DFT results

Calculations on rhombohedral MgZn₆Se₅Te₂ [No. 160] with BLYP+D3(BJ) (remark: doubtful: it includes the strain energy of another functional's geometry) yield a formation energy of -0.58 eV/atom. With vdW-DF, we obtain for rhombohedral Cd₂Pb₃S₃Se₂ [No. 166] (remark: doubtful: it includes the strain energy of another functional's geometry) a formation energy of -0.66 eV/atom. Calculations on monoclinic Cs₄CdZnSn₂ [No. 12] with MACE-MPA-0 (machine-learned potential) (remark: doubtful: it relaxed to a cell whose proportions differ from the given one's by over 8%) yield a formation energy of -0.16 eV/atom. Calculations on monoclinic Pt₄CuAl₃ [No. 10] with HSE06 yield a formation energy of -0.99 eV/atom.